## Ba3SiCl2 (Immm, #71)
PET-MAD-S 1.6 (machine-learned potential) results
G_VRH: 13.83 GPa
VRH-averaged elastic modulus E: 34.50 GPa
Poisson's ratio (Voigt–Reuss–Hill average): 0.247
polycrystalline P-wave velocity: 3.266 km/s
polycrystalline transverse sound velocity: 1.893 km/s
elastic-constant Debye temperature TD: 188.3 K

## YScGe2O7 (C2, #5)
MACE-MPA-0+D3(BJ) (machine-learned potential) results
G_VRH: 42.10 GPa
VRH-averaged elastic modulus E: 114.0 GPa
Poisson's ratio (Voigt–Reuss–Hill average): 0.354
polycrystalline P-wave velocity: 6.479 km/s
polycrystalline transverse sound velocity: 3.077 km/s
elastic-constant Debye temperature TD: 435.2 K

## Al5AsSe4 (Immm)
MACE-MPA-0 (machine-learned potential) results
G_VRH: 31.70 GPa
VRH-averaged elastic modulus E: 80.63 GPa
Poisson's ratio (Voigt–Reuss–Hill average): 0.272
polycrystalline P-wave velocity: 4.800 km/s
polycrystalline transverse sound velocity: 2.686 km/s
elastic-constant Debye temperature TD: 328.6 K

## YScCu2O4 (P-3m1)
SevenNet-l3i5 (machine-learned potential) results
G_VRH: 31.06 GPa
VRH-averaged elastic modulus E: 85.44 GPa
C11: 151.3 GPa
C12: 62.62 GPa
C13: 89.89 GPa
C33: 320.6 GPa

## Ga2Al2AsSb3 (C2, #5)
MACE-MPA-0 (machine-learned potential) results
G_VRH: 26.98 GPa
VRH-averaged elastic modulus E: 69.13 GPa
Poisson's ratio (Voigt–Reuss–Hill average): 0.281
Vickers hardness (empirical model): 4.074 GPa
polycrystalline P-wave velocity: 4.354 km/s
polycrystalline transverse sound velocity: 2.402 km/s

## Pd9AlSn2 (P4/mmm, #123)
MACE-MPA-0 (machine-learned potential) results
G_VRH: 55.98 GPa
VRH-averaged elastic modulus E: 149.1 GPa
C11: 198.2 GPa
C12: 122.1 GPa
C13: 121.7 GPa
C33: 197.7 GPa

## Ta3NiGe2Si2 (Pmm2, #25)
MACE-MPA-0 (machine-learned potential) results
remark: doubtful: it relaxed to a cell whose proportions differ from the given one's by over 8%
G_VRH: 47.29 GPa
VRH-averaged elastic modulus E: 129.9 GPa
Poisson's ratio (Voigt–Reuss–Hill average): 0.373
polycrystalline P-wave velocity: 4.653 km/s
polycrystalline transverse sound velocity: 2.092 km/s
elastic-constant Debye temperature TD: 282.2 K

## tetradymite-type Bi2SeTe2 (R-3m)
r2SCAN+rVV10 results
G_VRH: 18.97 GPa
VRH-averaged elastic modulus E: 47.22 GPa
C11: 76.29 GPa
C12: 19.88 GPa
C13: 18.47 GPa